| compound | symmetry | case | theory | remark | result |
|---|---|---|---|---|---|
| alpha-Al<sub>2</sub>O<sub>3</sub> | - | Sb on the Al site, charge +1, spin 1/2, about C3 symmetry | PBEsol on HSE06 geometries | this charge is never the stable one | sum of Al atomic spin populations 0.01 electrons; sum of O atomic spin populations 0.68 electrons; sum of Sb atomic spin populations 0.31 electrons |
| Al(acac)I2 adsorbed on Al/Sc-terminated Al<sub>3</sub>Sc(111) | - | acac: acetylacetonate | optB88-vdW//rev-vdW-DF2 | the same calculation in rev-vdW-DF2 missed its lab check | adsorption energy (negative values indicate binding) -2.44 eV; ΔE<sub>f</sub> (vs. Al(s), CH<sub>4</sub>(g), H<sub>2</sub>O(g), HI(g), H<sub>2</sub>(g)) -1.43 eV |
| gas-phase dissociation InMe2(OPh)⁻ → InMe2⁻ + OPh | - | - | ωB97M-V//ωB97X-D3(BJ) | not checked against measurements | dissociation energy at 0 K 2.56 eV |
| methylated a-SiO<sub>2</sub> representing SiOCH, with surface densities of 2.8 nm⁻² for Si-CH<sub>3</sub> and 1.4 nm⁻² for OH | - | inhibitor layer of (diethylamino)trimethylsilane (bound by SiMe3(NEt2) + H* → SiC3H9* + C4H11N), 1.45 nm² cell | optB88-vdW//r²SCAN+rVV10 | r2SCAN+rVV10 missed its lab check on layers' densities and losses; another form might fill its gaps; one patch of a glass that a learned potential made; the slab may have a lower form | ΔE<sub>rxn</sub> per added molecule, 0 → 0.7 nm⁻² -1.11 eV; ΔE<sub>rxn</sub> per added molecule, 0.7 → 1.4 nm⁻² 0.12 eV |
| low-density a-InGaZnO<sub>4</sub> (ρ = 5.53 g/cm³) | - | O atom (bonded to 3 Ga; 2.47 Å from the defect) at an O vacancy (charge 0; the missing O was bonded to 1 In, 1 Ga and 1 Zn; nearest metals Ga at 1.5 Å, Zn at 1.7 Å, In at 2.1 Å, Ga at 2.8 Å and Ga at 3.3 Å) | HSE06 on r²SCAN geometries | such values missed their lab check; a learned potential made the glass | oxygen-17 quadrupolar coupling C_Q 5.59 MHz |
| SiHMe3 adsorbed on β-Si3N4(0001) with 6.0 F and 6.0 NH per nm² | - | coverage 0.67 per nm², intact | r²SCAN+rVV10 | not checked against measurements | E<sub>ads</sub> (negative for stable adsorption) -0.56 eV |
| AlN | P6<sub>3</sub>mc | iron on an aluminum site at an I2-type (0001) stacking fault, charge 0 | r²SCAN | - | Bader charge of Fe at the site nearest the fault plane 1.50 e; nearest-neighbor distance of Fe on the site nearest the fault plane 1.957 angstrom; Bader charge on Fe in the bulk-like region far from the fault 1.53 e; distance between Fe and its closest neighboring atom, far from the fault 1.957 angstrom; ΔV<sub>rel</sub> at a site remote from the fault plane 2.6 Å^3 |
| V<sub>3</sub>Si | Pm-3n | random substitution of vanadium by silicon, 6.2 per 100 lattice sites, or 8% of the V sites, atoms at rest, averaged over directions | LDA + Kubo-Greenwood on PBEsol geometries | not checked against measurements | residual (zero-temperature) resistivity 115 micro-ohm cm; residual resistivity per unit defect concentration 18 μΩ cm per % of sites |
| NaCl-type GaN with Sc substituting 4.17% of the cations | - | stress-free, one quasi-random Ga46Sc2N48 cell | HSE06 on r²SCAN+rVV10 geometries | not checked against measurements | VBO vs. wurtzite phase, anion-site alignment 0.26 eV; ΔCBM vs. wurtzite, anion alignment -1.17 eV |
| electron-impact cracking of BrF<sub>3</sub> gas to BrF<sub>2</sub>⁺ + F + 2e⁻ | - | - | ωB97M-V//ωB97X-D3(BJ) | not checked against measurements | thermochemical onset at 0 K 12.82 eV |
| the reaction HCO* → CO* + H* on Si-terminated tetragonal MoSi2(112) | - | - | harmonic transition-state theory on optB88-vdW//rev-vdW-DF2 | the same calculation in rev-vdW-DF2 missed its lab check on barriers | log10 of the forward rate constant in s⁻¹ at 200 °C 3.7; log10 of the forward rate constant in s⁻¹ at 300 °C 5.6; log10 of the forward rate constant in s⁻¹ at 400 °C 7.0; log10 of the reverse rate constant in s⁻¹ at 300 °C, per site at unit coverages 5.0 |
| gas-phase reaction [AlCl2(NH2)]2 → 2 AlCl2(NH2) | - | - | ωB97M(2)//PBE0-D3(BJ) | not checked against measurements | dissociation enthalpy at 298 K 276.6 kJ mol⁻¹ |
| wurtzite ZnO | P63mc | Mg on Zn's site, neutral, 1e20 defects/cm³ | PBEsol (partly with r²SCAN force constants) + T-matrix and Boltzmann transport | the same calculation in r2SCAN missed its lab check | 300 K lattice thermal conductivity k<sub>⊥c</sub> 40.8 W/m-K; κ<sub>ph</sub>(300 K) along c 44.6 W/m-K |
| isolated neutral Se–Rb atom pair | - | lowest electronic state found, relative to the separate atoms | scalar-relativistic MP2 | not checked against measurements | interatomic potential at 0.8 Å 384.4 eV; interatomic potential at 0.9 Å 248.0 eV; interatomic potential at 1 Å 165.4 eV; interatomic potential at 1.1 Å 111.4 eV; interatomic potential at 1.2 Å 75.06 eV; interatomic potential at 1.3 Å 50.62 eV |
| wurtzite Zn0.67Mg0.33O with Sn on 2.08% of the cation sites and compensating vacancies on 2.08% of the cation sites | - | stress-free, one quasi-random Zn30Mg16SnO48 cell | DFT-LDA | not checked against measurements | static dielectric constant perpendicular to c at fixed strain 7.75; static dielectric constant along c at fixed strain 11.18 |
| a-Ga-Zn-O (cation ratio Ga:Zn = 2:1) | - | O atom (bonded to 2 Ga and 2 Zn; 2.68 Å from the defect) at interstitial H (charge -1; as a hydroxyl; nearest metals Zn at 2.4 Å, Zn at 2.5 Å, Zn at 2.6 Å, Zn at 2.8 Å and Ga at 2.8 Å) | r²SCAN | not checked against measurements; a learned potential made the glass; metals trap two of the electrons, and in HSE06 such forms are almost never as stable as charge +1; includes a lasting rearrangement of the glass; without the cell's charged background, about 0.2 eV higher per unit of positive charge; with the core hole its sign may differ | initial-state ΔBE(O 1s) vs. the O mean in the defect-free film 0.19 eV; initial-state contribution to the O 1s binding energy shift, referenced to the same atom with no defect present 0.12 eV |
| excess Na atom in BPSG with B:P:Si = 3:2:14 | - | charge +1, mean over cells | HSE06 on r²SCAN geometries | not checked against measurements; the glass is a bond-switching model | effective migration barrier over 10 Å, measured from the lowest site 1.31 eV |
| amorphous indium gallium zinc oxide with an atomic ratio of In:Ga:Zn = 1:1:4 | - | Zn atom (bonded to 4 O; 3.43 Å from the defect) at an O vacancy (charge 0; the missing O was bonded to 1 Ga and 2 Zn; nearest metals Ga at 1.5 Å, Zn at 1.7 Å, Zn at 1.7 Å, Zn at 3.4 Å and Zn at 3.4 Å) | HSE06 on r²SCAN geometries | such values missed their lab check; a learned potential made the glass | zinc-67 quadrupolar coupling C_Q 23.5 MHz |
| gaseous TiMeCl | - | name: chloro(methyl)titanium | r²SCAN-D4//ωB97X-D3(BJ) | not checked against measurements; a ground state's spin is unsure | AEA 0.77 eV; vertical detachment energy of the anion 0.88 eV |
| O interstitial in amorphous In-Zn-O (In:Zn = 1:3) | - | at a site where it rests at charge 0 as a peroxide ion, with O bonded to Zn at 2.06 Å, Zn at 2.06 Å, In at 2.40 Å, and O bonded to Zn at 1.96 Å, Zn at 2.16 Å, Zn at 2.24 Å, Fermi level at the conduction band minimum, against ½O2 | HSE | a learned potential made the glass; not checked against measurements, and a related check on crystals missed; a single hole may be bound too weakly; one site in one model; a lower form of another sort isn't counted | E<sub>form</sub>, charge state -1 1.10 eV |
| gaseous Ti(NMe2)2⁻ | - | doublet, anion of: bis(dimethylamido)titanium | ωB97X-D3(BJ) | - | Hirshfeld charge q(Ti) -0.18 e; Hirshfeld fragment charge of each dimethylamide ligand -0.41 e; Ti Hirshfeld spin population 1.08; Hirshfeld spin population of each N(CH₃)₂ group -0.04 |
| zinc-blende GaP | - | N diffusing interstitially, path: the lowest for long-range travel, charge 0 | HSE | not checked against measurements | ΔP<sub>min</sub>, lowest principal value of the transition-state elastic dipole tensor less the orientational average of the ground-state one (P > 0 for expansion) -5.0 eV; middle eigenvalue of ΔP = P<sub>saddle</sub> − ⟨P<sub>ground</sub> state⟩, with ⟨ ⟩ the average over orientations (positive for lattice expansion) -1.8 eV; max. principal value of the migration dipole tensor, transition state minus orientational average of the ground state (> 0 for expansion) 5.4 eV |
| bare tungsten(110) | - | MoCl5 adsorbed on a full inhibitor layer of butylamine (bound by BuNH2 → C4H10N* + ½ H2; 6.1 per nm²), 1.48 nm² cell | transition-state theory on optB88-vdW//r²SCAN+rVV10 | not checked against measurements; each molecule is taken to wait as the bound ion; the adsorbed precursor is ionized, so this holds only at about one per cell; with estimated vibrations | Arrhenius E<sub>a</sub> for molecular desorption at 400 °C 1.39 eV; log10 of the rate constant for non-dissociative desorption in s⁻¹ at 250 °C 3.4; log10 of the rate constant for non-dissociative desorption in s⁻¹ at 400 °C 6.4; log10 of the rate constant for non-dissociative desorption in s⁻¹ at 550 °C 8.3 |
| amorphous indium gallium zinc oxide with an atomic ratio of In:Ga:Zn = 10:1:1 | - | In atom (bonded to 5 O at 2.08 to 2.20 Å), defect-free, quenched sample 3 | HSE06 on r²SCAN geometries | such values missed their lab check, which had only other elements; a learned potential made the glass | nuclear quadrupole interaction constant C_Q(¹¹⁵In) 306 MHz |
| bare TiN(100) | - | tricarbonyl(2,3-dimethylbutadiene)ruthenium adsorbed on a full inhibitor layer of butanethiol (bound by BuSH → C4H9S* + ½ H2; 5.6 per nm²), 1.78 nm² cell, gas at 10 Pa | transition-state theory on optB88-vdW//r²SCAN+rVV10 | not checked against measurements; its electronic state is in doubt; the reference layer relaxed to a lower form; with estimated vibrations | common logarithm of the fraction of sites occupied by the intact molecule at equilibrium at 250 °C, disregarding reactions -9.5 |
| a free-standing (110) film of 6 cation layers cut from tetragonal (P42/nmc) HfO2 | - | indexed on a 3.6 × 3.6 × 5.2 Å cell, with 2 H2O taken up on each face per 26 Å² cell | one-shot HSE06 on r²SCAN+rVV10 orbitals and geometries | the same calculation in r2SCAN+rVV10 missed its lab check; it may have no barrier to the lower form; only metastable | surface energy σ (mean of both faces, relative to the crystal and free H2O at 0 K) -0.14 J/m² |
| InGaZnO4 (R3m) with Nb on 6.25% of the Zn sites (7.7×10²⁰ cm⁻³) | - | crystal with Ga and Zn in separate layers, periodic array of neutral dopants, at the undoped r2SCAN lattice, no spin-orbit coupling | r²SCAN | not checked against measurements; the band is ill-defined, so it's taken as rigid; dopant states pin the Fermi level, so the carrier count is an estimate | Fermi level position above the CBM 1.238 eV |
| Al/Cu-terminated Pmmn Cu3Al(010) with a flat, clean surface | - | primitive surface cell, with the a axis shorter than b | r²SCAN + Boltzmann transport | this method missed its lab check on pure metals | fraction of drift momentum lost in surface scattering, 1 - p (0 if specular) 0.154; direction-averaged (ρ − ρ<sub>bulk</sub>)·d per surface of a thick film 2.16 μΩ cm nm; excess resistivity × film thickness per surface, thick-film limit, for current flow along [100] 1.33 μΩ cm nm; excess resistivity × film thickness per surface, thick-film limit, for current flow along [001] 3.00 μΩ cm nm; non-specularity 1 − p of electron scattering, unrelaxed geometry (0 if specular) 0.155; Δρ·d per surface, thick-film limit, p = 0 14.02 μΩ cm nm |
| (2×1) Si(100) with one hydrogen atom chemisorbed on each atom of the surface dimers | - | etch step (*Si)2(*SiH)Si(OCH3) + HF(g) → (*Si)2SiF(OCH3) + *SiH2 (HF breaking the Si-Si dimer bond), 1.18 nm² cell | r²SCAN+rVV10 | - | Si-F distance at the transition state (a bond that the reaction forms) 2.12 Å; Si-H distance at the transition state (a bond that the reaction forms) 1.84 Å; fluorine–hydrogen separation in the transition state for the bond that breaks 1.11 angstrom; TS bond distance of the Si–Si bond cleaved in the reaction 3.09 angstrom; lower limit on the imaginary-mode frequency ν<sub>i</sub> at the saddle point 603 cm-1 |
| gaseous SiH2(iPr) | - | name: dihydrido(isopropyl)silicon | CCSD(T)//ωB97X-D3(BJ) | not checked against measurements | vertical ionization potential 8.00 eV; IP_ad 6.98 eV; EA_v 0.74 eV; vertical detachment energy of the anion 1.75 eV |
| gas-phase reaction TiCpH(OMe)2 → TiCp(OMe) + MeOH | - | - | ωB97M(2)//PBE0-D3(BJ) | not checked against measurements; the saddle lies below the separated products; the products need a change of spin | one-step activation enthalpy at 298 K 227.2 kJ mol⁻¹ |
| [Ru(SO<sub>4</sub>)(H<sub>2</sub>O)<sub>5</sub>] species in an aqueous medium | - | octahedral, singlet, ligand bound by 1 sulfuryl O; ligand, in any protonation state: sulfate | B3LYP-D4/C-PCM with no outer waters | a structure keeps a stray imaginary mode | highest harmonic frequency 3808 cm-1 |